Calculated properties

Within DFT (PBEsol), nickel diphosphide (NiP2) (Pnnm, #58) is found to have an electron-phonon resistivity at 300 K of 20.0 μΩ·cm.
Within r²SCAN, at 300 K with vibrations, Rb6CaF8 (Fm-3m) is found to have a mean atomic volume at T = 300 K (r²SCAN, lattice vibrations included) of 23.62 Å³/atom.
TiVFe4Si2 (R-3m) was studied in r2SCAN meta-GGA, where its calculated density equals 7.02 g/cc, its energy above the lowest-energy combination of other phases equals 21 meV/atom, its atomization energy per atom equals 5.09 eV per atom and its density of states at the Fermi energy equals 0.41 per eV per atom.
Within r2SCAN meta-GGA, N6Ti5 (C2/m, #12) is found to have a rigidity modulus of 185 GPa and an E-modulus of 446 GPa.